DFT results

Within HSE06, the (10-11) surface of AlB2-type MgB2 (P6/mmm) (12.7 Å film) is found to have a calculated band gap of 0.0 eV. Experimentally, bulk MgB2 (P6/mmm) has a band gap of 0 eV (a metal, no gap).
Within HSE12s+SOC, the (100) surface plane of As1 Ca2 Mg1 Sb1 (Cmc2_1) (6.6-Å-thick slab) is found to have a calculated band gap of 0.7 eV.
The (100) surface plane of S3 Sr1 (Aea2) (10.1-Å-thick slab) was studied in optB88-vdW, where its calculated band gap equals 0.9 eV.
The (010) surface plane of Cu1 P1 S1 (Pnma) (3.5-Å-thick slab) was studied in HSE03, where its calculated band gap equals 1.7 eV.
Within HSE12+SOC, Hf3 In5 (Cmmm) is found to have a calculated band gap of 0.0 eV.
Co4 Ni3 Pt1 Ti4 W4 (Immm) was studied in r²SCAN, where its calculated band gap equals 0.0 eV.
The (110) surface plane of Cd1 Te1 (Pbca) (9.0-Å-thick slab) was studied in HSE06, where its calculated band gap equals 2.0 eV. When bulk Cd1 Te1 (phase not stated) is measured, the band gap is 1.5 eV (unstressed).
Within PBEsol, the (110) surface of Sc2RuNi (P4/mmm) (6.7 Å film) is found to have a calculated band gap of 0.0 eV.
Al1 La6 Te2 (P-62m) was studied in PBEsol, where its calculated band gap equals 0.0 eV.
Within HSE06, Ba2 Bi1 I1 (R-3m) is found to have a calculated band gap of 1.5 eV.
Within HSE06, an ultrathin sheet of Mo1 S2 Te2 W1 (Pm) (2 monolayers) is found to have a calculated band gap of 1.2 eV.
Within HSE06, a (11-20) slab of F6 K1 Rh1 (thickness ≈ 8 Å, Br substituted for the outermost F) (remark: doubtful: a missing or small moment may come from starting with too little spin, or none) is found to have a calculated band gap of 1.1 eV.
Within SOGGA, the (100) surface of Cu3SbTe4 (I-42m) (15.1 Å film) is found to have a calculated band gap of 0.0 eV.
The (11-20) surface of Al2PSb (R3m) (10.3 Å film) was studied in HSE06, where its calculated band gap equals 1.0 eV.
WTa2Ru5 (Fmm2) was studied in rev-vdW-DF2, where its calculated band gap equals 0.0 eV.
The (110) surface plane of Co2 Cu1 Nb1 (Fm-3m) (6.1-Å-thick slab) was studied in HSE06, where its calculated band gap equals 0.0 eV.